DFT results

Mg2AgO6I (space group R3), R3 order with 88% unlike pairs; SevenNet-0 (machine-learned potential); incompressibility 101 GPa
Cd2SnGeAs4 (space group I-42m); SevenNet-l3i5 (machine-learned potential); incompressibility 50 GPa
TiNi5 intermetallic (space group Cmmm); DFT-HSE06; incompressibility 209 GPa
MnFe5Pt6 intermetallic (space group Cmmm); DFT-PBEsol (remark: not the ground state); incompressibility 220 GPa
Pt6CdAl intermetallic (space group P4/mmm); DFT-PBEsol; incompressibility 237 GPa
Ni3FePt4 intermetallic (space group P4/mmm); DFT-PBEsol; incompressibility 244 GPa
Y3Ni2Cu3 intermetallic (space group P-62m); MACE-MPA-0 (machine-learned potential); incompressibility 72 GPa
VW3S7Te (space group P3m1); rVV10; incompressibility 56 GPa